| formula | space group | functional | volume per atom [Å³ per atom] |
|---|---|---|---|
| Ru2CoNiAl4 | P4mm | HSE12 | 12.3 |
| chromium telluride CrTe5 | Cmcm | r2SCAN+rVV10 | 31.7 |